DFT results

rhombohedral SrPdBr₆ [R3̄]; HSE06 hybrid DFT (remark: doubtful: two programs disagree under PBEsol); polycrystalline Poisson's ratio ν (Hill average) 0.316; v_L (polycrystal) 2.618 km s⁻¹
FeIn3 [P42/mnm]; HSE06 hybrid DFT; polycrystalline Poisson's ratio ν (Hill average) 0.243; v_L (polycrystal) 4.465 km s⁻¹; transverse wave speed c_T in a polycrystalline solid 2.602 km s⁻¹; θ_D^el 313.5 K
Ti4GaS8 [F-43m]; r2SCAN meta-GGA; polycrystalline Poisson's ratio ν (Hill average) 0.280; v_L (polycrystal) 5.806 km s⁻¹; transverse wave speed c_T in a polycrystalline solid 3.209 km s⁻¹; θ_D^el 398.5 K
cubic TaMo [Fd3̄m]; rev-vdW-DF2; polycrystalline Poisson's ratio ν (Hill average) 0.360; v_L (polycrystal) 4.887 km s⁻¹; transverse wave speed c_T in a polycrystalline solid 2.288 km s⁻¹; θ_D^el 299.9 K
vacancy-ordered double perovskite Rb₂SeBr₆; DFT (PBEsol); polycrystalline Poisson's ratio ν (Hill average) 0.276; v_L (polycrystal) 2.353 km s⁻¹; transverse wave speed c_T in a polycrystalline solid 1.309 km s⁻¹; θ_D^el 136.9 K
cubic barium titanium trisulfide [Pm3̄m]; DFT (PBEsol); polycrystalline Poisson's ratio ν (Hill average) 0.284; v_L (polycrystal) 5.618 km s⁻¹; transverse wave speed c_T in a polycrystalline solid 3.083 km s⁻¹; θ_D^el 367.9 K
cubic Li₉NTe₃ [Pm3̄m]; BEEF-vdW; polycrystalline Poisson's ratio ν (Hill average) 0.199; v_L (polycrystal) 4.636 km s⁻¹; transverse wave speed c_T in a polycrystalline solid 2.841 km s⁻¹; θ_D^el 360.4 K
cubic Cr₆AlP [Pm3̄]; HSEsol; polycrystalline Poisson's ratio ν (Hill average) 0.251; v_L (polycrystal) 8.528 km s⁻¹; transverse wave speed c_T in a polycrystalline solid 4.914 km s⁻¹; θ_D^el 734.1 K
cubic ZrRuCoGa [F4̄3m]; DFT (PBEsol); polycrystalline Poisson's ratio ν (Hill average) 0.306; v_L (polycrystal) 5.844 km s⁻¹; transverse wave speed c_T in a polycrystalline solid 3.091 km s⁻¹; θ_D^el 424.4 K; Fermi velocity averaged over the Fermi surface 3.468 10⁵ m/s
hexagonal NbMnGa [P6₃/mmc]; DFT-LDA; polycrystalline Poisson's ratio ν (Hill average) 0.321; v_L (polycrystal) 5.713 km s⁻¹; transverse wave speed c_T in a polycrystalline solid 2.936 km s⁻¹; θ_D^el 407.5 K
orthorhombic GeN [Pnnm]; HSE06 hybrid DFT; polycrystalline Poisson's ratio ν (Hill average) 0.186; v_L (polycrystal) 5.931 km s⁻¹; transverse wave speed c_T in a polycrystalline solid 3.684 km s⁻¹; θ_D^el 495.5 K
C15 TaCr₂; DFT (PBEsol); polycrystalline Poisson's ratio ν (Hill average) 0.352; v_L (polycrystal) 5.660 km s⁻¹; transverse wave speed c_T in a polycrystalline solid 2.703 km s⁻¹; θ_D^el 380.7 K